B2GP-PLYP-D3(BJ)//ωB97X-D3(BJ) predicts that the gas-phase ion-pair formation e⁻ + Si(OH)(OEt)2 → Si(OH)(OEt)⁺ + OEt⁻ + e⁻ (remark: not checked against measurements) has a thermochemical onset at 0 K of 9.79 eV.